DFT results

crystal, symmetry, case, method, remark, result
hydroxylated m-HfO₂(001) at a bridging OH coverage of 7.6 nm⁻², -, "C atom (in C9H24HfN3; bonded to 2 H, N and C; one of 3 alike) of the adsorbed product of the step O-H* + Hf(NEtMe)4 → O-Hf(NEtMe)3* + HNEtMe, surface coverage 0.95 nm⁻²", r2SCAN on r2SCAN+rVV10 geometries, the product may have lower forms, "Bader charge on C in the ground state 0.38 e; final-state Bader charge of C, including the core-hole charge -0.74 e; adsorbate Bader electron gain in the core-hole state (overstates charge transfer) 0.14; peak-to-peak variation of the initial-state carbon 1s shift among like atoms 0.21 eV"
4H-silicon carbide, No. 186, "As(Si)-B(C) pair, 4H polytype, charge 0, on the C site with 4 Si at 1.89 Å and the Si site with 4 C at 1.89 to 1.90 Å, atom: C with 3 Si at 1.88 to 1.90 Å and 1 As at 1.94 Å, 1.9 Å from the defect", r²SCAN, -, ground-state Bader charge of C -2.28 e; change in C Bader charge relative to the perfect crystal 0.45 e
bare Ru(0001) surface, -, "C atom (in C13H17HfO; bonded to H, 2 C and Hf, and to Ru of the surface; one of 2 alike) of reacted Hf(MeCp)2Me(OMe) (split into C13H17HfO (on Ru) and CH3 (on Ru)), surface coverage 0.63 nm⁻²", r2SCAN on r2SCAN+rVV10 geometries, other products may be lower, "Bader charge on C in the ground state -0.32 e; final-state Bader charge of C, including the core-hole charge -1.30 e; adsorbate Bader electron gain in the core-hole state (overstates charge transfer) 0.70; peak-to-peak variation of the initial-state carbon 1s shift among like atoms 0.11 eV"
"amorphous SiO₂ after drying, with 1.4 free OH/nm² and exposed, strained Si centers", -, "C atom (in CH3; bonded to 3 H, and to Si of the surface) of reacted GaMe3 (split into C2H6Ga (on O) and CH3 (on Si)), surface coverage 0.69 nm⁻²", r2SCAN on r2SCAN+rVV10 geometries, "one small patch, and a learned potential made the glass; the surface is metastable, as it has a lower form; other products may be lower", "Bader charge on C in the ground state -0.81 e; final-state Bader charge of C, including the core-hole charge -1.42 e; adsorbate Bader electron gain in the core-hole state (overstates charge transfer) 0.21"
"Mo(110), with half a layer of O in threefold hollows (2×1)", -, "C atom (in C3H9Si; bonded to 3 H and Si; one of 3 alike) of reacted SiMe3(OMe) (split into C3H9Si (on O) and CH3O (on Mo)), coverage 0.89 per nm²", r2SCAN on r2SCAN+rVV10 geometries, other products may be lower, "Bader charge on C in the ground state -0.78 e; final-state Bader charge of C, including the core-hole charge -1.42 e; adsorbate Bader electron gain in the core-hole state (overstates charge transfer) 0.26; peak-to-peak variation of the initial-state carbon 1s shift among like atoms 0.12 eV"
bare Co(0001) surface, -, "C atom (in C6H18N3Si; bonded to 3 H and N; one of 6 alike) of reacted SiH(NMe2)3 (split into C6H18N3Si (on Co) and H (on Co)), surface coverage 1.19 nm⁻²", r2SCAN on r2SCAN+rVV10 geometries, "other products may be lower; the hole is probably overscreened in this small cell; a charge-transfer final state, so the main line may lie higher", "final-state Bader charge of C, including the core-hole charge -0.76 e; adsorbate Bader electron gain in the core-hole state (overstates charge transfer) 0.73"
clean TiN(100) surface, -, "C atom (bonded to 3 H and C) of intact adsorbed EtSH, surface coverage 0.86 nm⁻²", r2SCAN on r2SCAN+rVV10 geometries, the hole is probably overscreened in this small cell, "final-state Bader charge of C, including the core-hole charge -1.17 e; adsorbate Bader electron gain in the core-hole state (overstates charge transfer) 0.66"
hydroxylated m-ZrO₂(1̄11) at a bridging OH coverage of 4.5 nm⁻², -, "C atom (in C2F3O2; bonded to 3 F and C) of the adsorbed product of the step OH* + CF3COOH → O2CCF3* + H2O, surface coverage 0.75 nm⁻²", r2SCAN on r2SCAN+rVV10 geometries, the product may have lower forms, "Bader charge on C in the ground state 1.87 e; final-state Bader charge of C, including the core-hole charge 0.93 e; adsorbate Bader electron gain in the core-hole state (overstates charge transfer) 0.14"
Si(100)-(2×1):H with H–Si–Si–H dimers, -, "C atom (in C3CoNO4; bonded to O and Co; one of 3 alike) of reacted Co(CO)3(NO) (inserted into a surface Si-Si bond), surface coverage 0.85 nm⁻²", r2SCAN on r2SCAN+rVV10 geometries, "other products may be lower; less sure, as electrons probably drifted into a level that the hole pulls down", "final-state Bader charge of C, including the core-hole charge 0.38 e; adsorbate Bader electron gain in the core-hole state (overstates charge transfer) 0.40"
pristine p(2×2)-reconstructed Ge(100) with buckled dimers, -, "C atom (bonded to 3 H and C; one of 2 alike) of intact adsorbed iPrOH, surface coverage 0.78 nm⁻²", r2SCAN on r2SCAN+rVV10 geometries, -, "Bader charge on C in the ground state -0.03 e; final-state Bader charge of C, including the core-hole charge -1.13 e; adsorbate Bader electron gain in the core-hole state (overstates charge transfer) 0.15; peak-to-peak variation of the initial-state carbon 1s shift among like atoms 0.25 eV"
amorphous InGaZnO4 with 6.9 OH per nm², -, "C atom (in C6H17N2OZr; bonded to 3 H and C; one of 2 alike) of the adsorbed product of the step O-Zr(NEtMe)3* + H2O → O-Zr(NEtMe)2(OH)* + HNEtMe (earlier: Zr(NEtMe)4 binds at O-H and loses NEtMe as HNEtMe), coverage 0.86 per nm²", r2SCAN on r2SCAN+rVV10 geometries, "one small patch, and a learned potential made the glass; the surface is metastable, as it has a lower form; the product may have lower forms", "Bader charge on C in the ground state 0.01 e; final-state Bader charge of C, including the core-hole charge -1.13 e; adsorbate Bader electron gain in the core-hole state (overstates charge transfer) 0.13; peak-to-peak variation of the initial-state carbon 1s shift among like atoms 0.29 eV"
gaseous trimethyl(pyrrolidino)silane (SiMe3(NC4H8)), -, "C atom (bonded to 2 H, N and C; one of 2 alike), isolated gas-phase molecule", r2SCAN on r2SCAN+rVV10 geometries, -, "Bader charge on C in the ground state 0.39 e; final-state Bader charge of C, including the core-hole charge -0.74 e"
clean RuAl(110) surface, -, "C atom (in C14H17Ru; bonded to 2 C and Ru, and to Ru of the surface) of reacted Ru(EtCp)2 (split into C14H17Ru (on Al and Ru) and H (on Ru)), surface coverage 1.00 nm⁻²", r2SCAN on r2SCAN+rVV10 geometries, other products may be lower, "Bader charge on C in the ground state -0.28 e; final-state Bader charge of C, including the core-hole charge -1.14 e; adsorbate Bader electron gain in the core-hole state (overstates charge transfer) 0.89"
"bare CoSi2(111), ending in a Si-Co-Si trilayer", -, "C atom (in C8H21N2Si; bonded to N and 3 C; C-N 1.48 Å, C-C 1.52 to 1.53 Å) of reacted SiH2(NHtBu)2 (split into C8H21N2Si (on Co and Si) and H (on Co and Si)), coverage 0.91 per nm²", r2SCAN on r2SCAN+rVV10 geometries, other products may be lower, Bader charge on C in the ground state 0.43 e
bare Ir(111) surface, -, "C atom (bonded to 3 H and N; one of 2 alike) of intact adsorbed HNMe2, surface coverage 0.98 nm⁻²", r2SCAN on r2SCAN+rVV10 geometries, -, "Bader charge on C in the ground state 0.30 e; final-state Bader charge of C, including the core-hole charge -0.81 e; adsorbate Bader electron gain in the core-hole state (overstates charge transfer) 0.39"
β-silicon nitride, No. 176, "C(Si)-V(N) pair, charge +1, on the N site with 3 Si at 1.73 Å, atom: C with 3 N at 1.38 to 1.40 Å, part of the defect", r²SCAN, the vacancy's electrons may be shared out unevenly, ground-state Bader charge of C 1.55 e